Calculated properties

According to GGA-PBEsol, a neutral Si vacancy in β-ZrSi (space group Cmcm) (24-atom cell) has a mean outward shift of the defect site's first shell of neighbours of -0.018 Å and a largest shift of a host atom of 0.109 Å.
At the GGA-PBEsol level, a neutral vacant Sb site in barium cadmium antimonide BaCd2Sb2 (space group P-3m1, No. 164) (30-atom cell) shows a mean outward shift of the defect site's first shell of neighbours of -0.293 Å and a largest shift of a host atom of 0.639 Å.
According to r2SCAN meta-GGA, a neutral Mo-on-W antisite (site 1 of 2) in W3MoSi8 (space group Cmmm) (36-atom cell) has a mean outward shift of the defect site's first shell of neighbours of -0.002 Å and a largest shift of a host atom of 0.003 Å.
At the r2SCAN meta-GGA level, a neutral vacant N site (next to 2 Hf, 2 Nb and 2 Zr) in hafnium zirconium niobium nitride Hf2Zr3NbN6 (space group P2/m, No. 10) (24-atom cell) shows a mean outward shift of the defect site's first shell of neighbours of 0.015 Å and a largest shift of a host atom of 0.038 Å.